When Ta replacing Ti in FeB-type titanium monosilicide (Pnma, orthorhombic) (Ta doping level: 25%) is calculated with TPSS, the density of states within about 0.4 eV of the Fermi level is 0.443 states/eV per atom.